DFT-r2SCAN gives Re3P4 (C2/m) (remark: without LO-TO splitting) a highest-frequency Γ mode without LO–TO splitting of 457 cm-1.